DFT results

formula & space group & case & theory & remark & result \\
\hline
(NH4)2Zn2P6O18·8H2O & P-1 & - & an optimally tuned hybrid (PBE-based, with a spin-orbit correction) & - & computed Eg^dir − Eg (optimally tuned hybrid) 0.06 eV \\
K2BaTe2 (111) surface & Pnma & - & r2SCAN+rVV10 & - & specific surface energy 0.4 J m-2 \\
CaBeF4 & I41/a & - & r2SCAN+rVV10 & - & ΔHf -3.9 eV/atom \\
TlScS2 & P-3m1 & - & r2SCAN+rVV10 & - & net magnetization 0.0 Bohr magnetons per atom \\
Ca2Ga2Se2S3 & P-3m1 & - & G0W0@r2SCAN & - & computed fundamental band gap from G₀W₀ 2.38 eV \\
Sm2Al2O5(OH) & Cm & nonmagnetic calculation & DFT-r2SCAN & - & ΔHf -2.9 eV/atom \\
Ti2Nb3Si3 & P63/mcm & - & DFT-r2SCAN & the magnetic order is undecided & net magnetization 0.1 Bohr magnetons per atom \\
CuNF & R-3m & (11-20) surface & r2SCAN+D4 & perhaps lowered by a distortion & specific surface energy 0.2 J m-2 \\